[PBEsol on HSE06 geometries] monoclinic ZrO2 (P21/c), Pd on Zr's site, charge +1, spin 1/2, about C1 symmetry, nucleus: Zr with 7 O at 2.05 to 2.36 Å, 2.36 Å from the atom with the most spin (remark: hardly checked against measurements for such a metal; a lower, rearranged state exists; the isotropic part lacks core polarization): ⁹¹Zr dipolar hyperfine term T (A∥ = a_iso + 2T) = 0.22 MHz
[PBEsol on HSE06 geometries] ordered Hf0.5Zr0.5O2 (Pc), nearest-neighbor Si_{Hf}–Si_{Hf} pair, polar orthorhombic phase, Hf and Zr in alternate (001) planes, charge +1, spin 1/2, about C1 symmetry, nucleus: Zr with 7 O at 2.09 to 2.29 Å, 3.7 Å from the atom with the most spin (remark: a lower, rearranged state exists; the isotropic part lacks core polarization): ⁹¹Zr dipolar hyperfine term T (A∥ = a_iso + 2T) = -0.33 MHz